Calculated properties

Calculations on an O vacancy near the SiO₂/polar-GaN interfaces (1.1 Å into the amorphous SiO2 from interface 2, the N face, (000-1), of GaN against SiO2, total charge +1, reaction: Si-H-Si → Si-Si + H on a nearby anion) with r2SCAN (remark: one path at one site in one model; only H's modes are counted; not checked against measurements) yield a zero-point energy of the transition state minus that of the reactant state, with hydrogen of -0.071 eV, a ZPE correction to the forward barrier (D) of -0.050 eV, a zero-point vibrational energy correction to the reverse activation barrier, ordinary hydrogen (¹H) of -0.139 eV, a change in reverse barrier height due to zero-point energy, D case of -0.098 eV, a change in reaction energy due to zero-point energy, for hydrogen of 0.068 eV and a zero-point energy contribution to ΔE of reaction, with deuterium of 0.048 eV.
With r2SCAN, we obtain for a Si dangling bond bonded to two Si atoms and one O atom near the SiO₂/strained Si₀.₇₅Ge₀.₂₅(001) interface, Si₀.₇₅Ge₀.₂₅ at the in-plane lattice constant of Si (0.7 Å into the Si0.75Ge0.25 from interface 2, total charge +1, reaction: Si-H → bare Si + H on a nearby anion) (remark: one path at one site in one model; the end is hardly a minimum; only H's modes are counted, with one too many at the saddle; the same calculation in HSE06 missed its lab check) a zero-point energy of the transition state minus that of the reactant state, with hydrogen of -0.069 eV, a ZPE correction to the forward barrier (D) of -0.049 eV, a zero-point vibrational energy correction to the reverse activation barrier, ordinary hydrogen (¹H) of -0.049 eV, a change in reverse barrier height due to zero-point energy, D case of -0.035 eV, a change in reaction energy due to zero-point energy, for hydrogen of -0.020 eV and a zero-point energy contribution to ΔE of reaction, with deuterium of -0.014 eV.